DFT results

r²SCAN+D3(BJ) run on Fr2Li2Hg2Te3Se [C2] (remark: doubtful) finished: mean high-frequency relative permittivity = 6.476, long-wavelength index of refraction (isotropic average) = 2.545
PBEsol run on Zn3STe2 [Imm2] (remark: doubtful) finished: mean high-frequency relative permittivity = 8.248, long-wavelength index of refraction (isotropic average) = 2.872
PBEsol run on Cs2KRbAu4Se4 [Imm2], +1% uniaxial strain parallel to [100] finished: mean high-frequency relative permittivity = 4.836, long-wavelength index of refraction (isotropic average) = 2.199
r²SCAN+D4 run on Fr4Na4Te3Se [I4mm] finished: mean high-frequency relative permittivity = 4.125, long-wavelength index of refraction (isotropic average) = 2.031, birefringence (ne − no) = -0.018
PBEsol run on BaCaBi2O4I2 [Amm2] finished: mean high-frequency relative permittivity = 5.181, long-wavelength index of refraction (isotropic average) = 2.276
PBEsol run on BaSr3Ca2S6 [Cm] finished: mean high-frequency relative permittivity = 5.035, long-wavelength index of refraction (isotropic average) = 2.244
PBEsol run on Lu4O4HF3 [Pm] finished: mean high-frequency relative permittivity = 3.841, long-wavelength index of refraction (isotropic average) = 1.960
EV93 run on Sr2Ta2O7 (strontium pyrotantalate) [Cmcm], under 20 GPa pressure finished: mean high-frequency relative permittivity = 4.466, long-wavelength index of refraction (isotropic average) = 2.113
r2SCAN run on CaSe2 [C2/c] (remark: doubtful) finished: mean high-frequency relative permittivity = 11.80, long-wavelength index of refraction (isotropic average) = 3.436
PBEsol run on Ag2CaPbCl6 [R3] finished: mean high-frequency relative permittivity = 4.047, long-wavelength index of refraction (isotropic average) = 2.012, birefringence (ne − no) = -0.019
r²SCAN+D3(BJ) run on Cs5Rb3Te4 [Pm] finished: mean high-frequency relative permittivity = 3.727, long-wavelength index of refraction (isotropic average) = 1.930
r²SCAN+D3(BJ)-ATM run on NaBC [P63/mmc], -1.5% biaxial strain in the (0001) plane (remark: doubtful) finished: mean high-frequency relative permittivity = 7.673, long-wavelength index of refraction (isotropic average) = 2.770
PBEsol run on ZnSe (zinc(II) selenide) [P3m1], +3% (0001) biaxial strain, out-of-plane dimension fixed (remark: doubtful) finished: mean high-frequency relative permittivity = 7.535, long-wavelength index of refraction (isotropic average) = 2.745 [expt.: unstrained ZnSe (F-43m): refractive index = 2.4 (infrared); unstrained ZnSe (zincblende, F-43m): electronic permittivity = 6.1]
LDA run on KNbO3 (potassium niobium oxide) [P4mm] finished: mean high-frequency relative permittivity = 5.634, long-wavelength index of refraction (isotropic average) = 2.374, birefringence (ne − no) = -0.266 [expt.: KNbO3 (Amm2): electronic permittivity = 4.69, refractive index = 2.23; KNbO3 (orthorhombic, Amm2): size of the birefringence = 0.1789 (single crystal, at 532 nm)]
r²SCAN+D3(BJ) run on K2TlVSe4 [I-42m] finished: mean high-frequency relative permittivity = 5.776, long-wavelength index of refraction (isotropic average) = 2.403
r²SCAN+D3(BJ) run on BaCdF4 [Cmc21] finished: mean high-frequency relative permittivity = 2.374, long-wavelength index of refraction (isotropic average) = 1.541
r2SCAN run on NaTlS3 [Cm] finished: mean high-frequency relative permittivity = 5.797, long-wavelength index of refraction (isotropic average) = 2.408
PBEsol run on chalcopyrite silver aluminium selenide, -1% uniaxial strain parallel to [001] (remark: doubtful) finished: mean high-frequency relative permittivity = 7.380, long-wavelength index of refraction (isotropic average) = 2.716 [expt.: unstrained AgAlSe2 (chalcopyrite, I-42d): refractive index = 2.47]
r2SCAN run on orthorhombic AgCNS, -3% (001) biaxial strain, out-of-plane dimension fixed finished: mean high-frequency relative permittivity = 3.904, long-wavelength index of refraction (isotropic average) = 1.976
AM05 run on Na2SnO3 (sodium metastannate) [C2/c] finished: mean high-frequency relative permittivity = 3.003, long-wavelength index of refraction (isotropic average) = 1.733
PBEsol run on K2SnGeBr6 [R3] (remark: doubtful) finished: mean high-frequency relative permittivity = 6.039, long-wavelength index of refraction (isotropic average) = 2.458
r2SCAN run on spinel cadmium aluminate finished: mean high-frequency relative permittivity = 3.441, long-wavelength index of refraction (isotropic average) = 1.855, birefringence (ne − no) = 0.000
PBEsol run on Na2InGaTe4 [I-42m] (remark: doubtful) finished: mean high-frequency relative permittivity = 6.852, long-wavelength index of refraction (isotropic average) = 2.618
PBEsol run on Hg2Mg2S3Se [Pmm2] (remark: doubtful) finished: mean high-frequency relative permittivity = 6.859, long-wavelength index of refraction (isotropic average) = 2.619